Experimentally, SnO2 (P42/mnm) has a = 4.72, c = 3.16 Å (rutile type). DFT-PBE predicts that rutile tin dioxide in P4<sub>2</sub>/mnm has a lattice constant a of 4.816 Å and a c of 3.230 Å.